According to ωB97M-V//ωB97X-D3(BJ), the gas-phase dissociative ionization e⁻ + SiH2=NH → SiH2 + NH⁺ + 2 e⁻ (parent molecule: silanimine) (remark: not checked against measurements; a ground state's spin is unsure) has a 0 K thermochemical threshold energy of 18.01 eV.

At the PBE0-D3(BJ)//ωB97X-D3(BJ) level, the electron-impact fragmentation of Mo(O2CH)2 gas into the positive ion Mo(O2CH)⁺ and the negative ion O2CH⁻ (remark: not checked against measurements) shows a 0 K thermochemical threshold energy of 8.71 eV.

According to PBE0-D3(BJ)//ωB97X-D3(BJ), the gas-phase dissociative electron attachment e⁻ + Hacnac → CH3C(O)CHC(CH3)NH⁻ + CH3 (parent molecule: 4-methylamino-3-penten-2-one) (remark: not checked against measurements) has a 0 K thermochemical threshold energy of 1.09 eV.

According to PBE0-D3(BJ)//ωB97X-D3(BJ), the gas-phase dissociative electron attachment e⁻ + InMe2(OtBu) → InMe(OtBu) + CH3⁻ (remark: not checked against measurements) has a 0 K thermochemical threshold energy of 2.58 eV.

According to B2GP-PLYP-D3(BJ)//ωB97X-D3(BJ), the gas-phase ion-pair formation e⁻ + SnF4(CO) → SnF4⁻ + CO⁺ + e⁻ (remark: not checked against measurements) has a 0 K thermochemical threshold energy of 11.82 eV.

At the r2SCAN-D4//ωB97X-D3(BJ) level, the gas-phase dissociative ionization e⁻ + Ta(NMe2)5 → Ta(NMe2)4 + NMe2⁺ + 2 e⁻ (remark: not checked against measurements; a ground state's spin is unsure; the ion is taken intact, though it has a lower isomer) shows a 0 K thermochemical threshold energy of 11.41 eV.

At the PBE0-D3(BJ)//ωB97X-D3(BJ) level, the gas-phase dissociative ionization e⁻ + AsH2(NEtMe) → AsH2 + NEtMe⁺ (rearranged) + 2 e⁻ (remark: not checked against measurements) shows a 0 K thermochemical threshold energy of 7.41 eV.

At the ωB97M-V//ωB97X-D3(BJ) level, the gas-phase dissociative ionization e⁻ + WF5(OtBu) → WF4(OtBu) + F⁺ + 2 e⁻ (remark: not checked against measurements) shows a 0 K thermochemical threshold energy of 22.36 eV.

According to CCSD(T)//ωB97X-D3(BJ), the gas-phase dissociative electron attachment e⁻ + Y(vinyl)Cl2 → Y(vinyl)Cl + Cl⁻ (remark: not checked against measurements) has a 0 K thermochemical threshold energy of 1.84 eV.

According to ωB97M-V//ωB97X-D3(BJ), the gas-phase dissociative ionization e⁻ + LaCl2(SMe) → LaCl(SMe)⁺ + Cl + 2 e⁻ (remark: not checked against measurements) has a 0 K thermochemical threshold energy of 10.94 eV.

At the r2SCAN-D4//ωB97X-D3(BJ) level, the gas-phase dissociative electron attachment e⁻ + Zr(NEtMe) → Zr + NEtMe⁻ (remark: not checked against measurements; a ground state's spin is unsure; an atom's spin-orbit lowering may be too small) shows a 0 K thermochemical threshold energy of 2.88 eV.

At the ωB97M-V//ωB97X-D3(BJ) level, the gas-phase dissociative ionization e⁻ + BH2(SiMe3) → BH2 + SiMe3⁺ + 2 e⁻ (remark: not checked against measurements) shows a 0 K thermochemical threshold energy of 9.84 eV.

According to CCSD(T)//ωB97X-D3(BJ), the gas-phase dissociative electron attachment e⁻ + TeO(OH) → TeO + OH⁻ (remark: not checked against measurements) has a 0 K thermochemical threshold energy of 1.00 eV.

At the B2GP-PLYP-D3(BJ)//ωB97X-D3(BJ) level, dissociative electron attachment to gas-phase BrNO yielding Br⁻ and NO (remark: not checked against measurements) shows a 0 K thermochemical threshold energy of -2.18 eV.

According to ωB97M-V//ωB97X-D3(BJ), dissociative ionization of gas-phase RhCl2 by electron impact to give RhCl⁺ + Cl + 2e⁻ (remark: not checked against measurements) has a 0 K thermochemical threshold energy of 12.08 eV.

According to ωB97M-V//ωB97X-D3(BJ), the gas-phase dissociative ionization e⁻ + MoCp2Br → MoCpBr⁺ + Cp + 2 e⁻ (remark: not checked against measurements) has a 0 K thermochemical threshold energy of 10.30 eV.